According to RPBE, an O_3≡Si• defect near the SiO2/Si(001) interface (model 2) (2.6 Å into the amorphous SiO2 from interface 1, total charge 0, reaction: Si-H + HCl → Si-Cl + H2) (remark: one path at one site in one model; not checked against measurements) has an energy of the initial state relative to the neutral passivated site alone and HCl in the gas of 0.59 eV, an energy of the transition state relative to the neutral passivated site alone and HCl in the gas of 2.71 eV, an energy of the final state relative to the neutral passivated site alone and HCl in the gas of 0.48 eV and a reaction energy from separated reactants to separated products of 0.27 eV.

At the DFT (r2SCAN) level, a trivalent carbon defect bonded to three silicon atoms near the interface of SiO2 on the polar faces of 4H-SiC (0.8 Å into the 4H-SiC from interface 2, the C face, (000-1), of 4H-SiC against SiO2, total charge 0, reaction: C-H + HCl → C-Cl + H2) (remark: one path at one site in one model; not checked against measurements) shows an energy of the initial state relative to the neutral passivated site alone and HCl in the gas of 0.21 eV, an energy of the transition state relative to the neutral passivated site alone and HCl in the gas of 6.43 eV, an energy of the final state relative to the neutral passivated site alone and HCl in the gas of 2.62 eV and a reaction energy from separated reactants to separated products of 2.56 eV.

At the HISS level, unsaturated Si bond on an Si atom bonded to one Ge, one O and one Si near the interface of HfO2/SiO2 on Si0.75Ge0.25(001) with the in-plane lattice constant of Si (0.6 Å into the Si0.75Ge0.25 from interface 1, the upper (001) face of Si0.75Ge0.25 against SiO2, total charge 0, reaction: Si-H + HCl → Si-Cl + H2) (remark: one path at one site in one model; not checked against measurements) shows an energy of the initial state relative to the neutral passivated site alone and HCl in the gas of -0.56 eV, an energy of the transition state relative to the neutral passivated site alone and HCl in the gas of 2.15 eV, an energy of the final state relative to the neutral passivated site alone and HCl in the gas of -0.02 eV and a reaction energy from separated reactants to separated products of -0.28 eV.